Calculated properties

G0W0 from HSE06 with spin-orbit coupling run on α-As finished: inversion energy by G0W0 (negative if inverted) = -2.10 eV, margin of the class by G0W0 = 0.47 eV